A-type La2O3, H_i–N_O, charge 0, at a 6-fold site of O, C3v symmetry / RPBE at r²SCAN's lattice / H···A distance (A = nearest acceptor faced by the defect H, here O): 2.549 Å / length of the defect's N-H bond: 1.029 Å
bixbyite In2O3 (Ia-3), H_i–N_O, charge 0, C1 symmetry / RPBE at r²SCAN's lattice / H···A distance (A = nearest acceptor faced by the defect H, here O): 1.981 Å / length of the defect's N-H bond: 1.032 Å
sinoite (Si2N2O), H_i–Al_Si, charge 0, C1 symmetry, atom: the defect's H, with 1 N as neighbours / r²SCAN / length of the H...O contact with the closest acceptor toward which N-H is directed: 2.43 Å / nitrogen–oxygen distance from the donor to the closest acceptor that its N–H bond points towards: 2.67 Å / N–H···O bond angle for the closest acceptor that N–H points towards: 92 deg
HfO2 (Pca21), N on O's site next to interstitial H, charge 0, at a 3-fold site of O, C1 symmetry / PBEsol at r²SCAN's lattice / H···A distance (A = nearest acceptor faced by the defect H, here O): 2.065 Å / length of the defect's N-H bond: 1.035 Å
monoclinic ZrO2 (P21/c), H_i–N_O, charge 0, at a 3-fold site of O, C1 symmetry / RPBE at r²SCAN's lattice / H···A distance (A = nearest acceptor faced by the defect H, here O): 2.156 Å / length of the defect's N-H bond: 1.029 Å
quartz (SiO2) (P3221), O_i–H_i, charge 0, C1 symmetry / HSE06 at r²SCAN's lattice / H···A distance (A = nearest acceptor faced by the defect H, here O): 1.866 Å / length of the defect's O-H bond: 0.976 Å